Simulation summary

crystal	space group	system	functional	result
Li2Sr6SbAsO12	R-3, #148	(11-20) plane strained biaxially by +1.6%	PBEsol	elastic strain energy 3.953 meV/atom; average in-plane normal stress (+ tensile, − compressive) 2.880 GPa
ordered In0.25Ga0.75Te	P3m1, #156	under biaxial strain of +1.6% in the (0001) plane, other dimensions fixed	PET-OMAD-S+D3(BJ) (machine-learned potential)	elastic strain energy 4.003 meV/atom; average in-plane normal stress (+ tensile, − compressive) 1.352 GPa
HgTe (mercury telluride)	F-43m, #216	[110], [001] shear strain component = +3%	MACE-MPA-0 (machine-learned potential)	elastic strain energy 2.189 meV/atom; stress in shear 0.634 GPa
barium lanthanum tantalum oxide Ba2LaTaO6	C2/m, #12	under biaxial strain of +2% in the (001) plane, other dimensions fixed	PW91	elastic strain energy 10.19 meV/atom; average in-plane normal stress (+ tensile, − compressive) 4.777 GPa
Ni3Fe intermetallic	I4/mmm, #139	uniaxially strained by +1.5% along [110], zero transverse strain	EAM (force field)	elastic strain energy 3.839 meV/atom; uniaxial stress (tension positive) 7.337 GPa
Si3C5	P-43m, #215	(001) plane strained biaxially by -1.5%	PBE	elastic strain energy 6.937 meV/atom; average in-plane normal stress (+ tensile, − compressive) -8.075 GPa
SrTiO3 (strontium titanate)	Amm2, #38	ε_[001] = -3%, uniaxial	r²SCAN	elastic strain energy 10.74 meV/atom; uniaxial stress (tension positive) -9.499 GPa
ordered Sr5Ge1.5Si1.5	F222, #22	(100) plane strained biaxially by +1.5%	PBEsol	elastic strain energy 3.128 meV/atom; average in-plane normal stress (+ tensile, − compressive) 1.071 GPa
ordered Rb0.75Cs0.25Cl0.75I0.25	Pm-3m, #221	ε_[110] = +1%, uniaxial	SevenNet-l3i5 (machine-learned potential)	elastic strain energy 0.051 meV/atom; uniaxial stress (tension positive) 0.040 GPa
Sn2GeSe3	P-3m1, #164	[11-20], [0001] shear strain component = +4.5%	r²SCAN	elastic strain energy 8.502 meV/atom; stress in shear 2.380 GPa
ordered Si0.5Ge0.25Sn0.25	P-6m2, #187	(0001) plane strained biaxially by +1.2%	GFN1-xTB (tight binding)	elastic strain energy 2.686 meV/atom; average in-plane normal stress (+ tensile, − compressive) 1.473 GPa
Cd6SeSTe4	P3, #143	uniaxially strained by +2.4% along [1-100], zero transverse strain	LDA	elastic strain energy 3.389 meV/atom; uniaxial stress (tension positive) 1.647 GPa